- CaO4Br2 (Ccce): BLYP+D3(BJ) energy of formation -1.02 eV/atom
- HfZrGeN (P-6m2): MACE-MPA-0 (machine-learned potential) energy of formation -1.17 eV/atom